r2SCAN+rVV10 gives InGaO3 (11-20) grown on FeAs2 (101), coincidence cell 2 a work of separation W_sep of 1.51 J/m², a minimum distance across the interface d_min of 1.90 Å and an interfacial dipole of -0.997 eV. r2SCAN+rVV10 predicts that Mo (110) grown on BaCu2O2 (001) (remark: this method failed a lab check: work of separation) has a work of separation W_sep of 1.91 J/m².